Simulation summary

crystal  space group  case  functional  remark  result  experiment
GaAl2P2N  Imm2  (100) surface, 5.4 Å film  AM05  -  calculated smallest direct gap 0.440 eV  -
Zr3Ga2  P4/mbm  (100) face, 3.7 Å film  GGA-PBE  -  mean distance to the nearest neighbour 2.816 Å; distance between the film's outermost nuclei 2.208 Å; shortest distance between two atoms 2.722 Å  -
stishovite (silicon(IV) oxide)  -  (100) face, 6.3 Å film  r2SCAN+rVV10  -  ionization potential 9.17 eV  SiO2 (amorphous): ionisation energy 9.4 eV
rock-salt InP  Fm-3m  -  revPBE  -  density of states within about 0.2 eV of the Fermi level 0.589 states/eV per atom; mean Fermi velocity 6.675 10⁵ m/s  -
CaPt3O4  Pm-3n  -  GGA-PBE  -  formation energy -1.05 eV/atom  -
SnSiO4  I41md  -  r²SCAN  -  volume 10.0 Å³/atom  -
TiNbAlC  P-6m2  point defect Ge_Al (next to 6 Al and 6 Ti), under +0.5% of biaxial strain in the (0001) plane, 1 in 8  GGA-PBEsol  -  lattice constant a 3.065 Å; lattice constant c 13.67 Å; mean distance from the doped site to its 12 nearest neighbours 2.940 Å; change in volume per atom -0.640 %  -
Na2Te  Pnma  (010) surface, 4.8 Å film  GGA-PBE  -  electron affinity 2.08 eV  -
rock-salt LuS  Fm-3m  -  GGA-PBE  -  lattice constant a 5.384 Å; density 8.812 g/cm³; mean distance to the nearest neighbour 2.692 Å; mean distance from S to its 6 nearest neighbours 2.692 Å  a = 5.355 Å (NaCl type, 298 K)
Zr2SSe3  Cm  two-dimensional crystal, 1 layer  rev-vdW-DF2  -  electron affinity 5.37 eV  -
Ti3Nb  I4/mmm  (100) face, 5.9 Å film  GGA-PBEsol  -  work function 4.14 eV  -
In2AsSb  P3m1  (11-20) face, 4.4 Å film  RPBE  doubtful: it includes the strain energy of another functional's geometry  surface energy 0.19 J/m2  -
Sb2Se2Te  -  two-dimensional crystal, under -1.5% of biaxial strain in its plane  GGA-PBE  doubtful  electron affinity 4.59 eV  -
Mg3ZnO4  Pm-3m  point defect Al_Zn, 1 in 8  GGA-PBEsol  -  lattice constant a 4.234 Å; mean distance from the doped site to its 6 nearest neighbours 1.951 Å; change in volume per atom 0.471 %  -
CuSnO2  P4mm  two-dimensional crystal, 4 layers  PBE+D3(BJ)  -  cleavage energy 0.39 J/m2  -
GeSi5N8  Pm  -  r²SCAN  -  mean electronic relative permittivity 4.117; long-wavelength refractive index (mean over directions) 2.029  -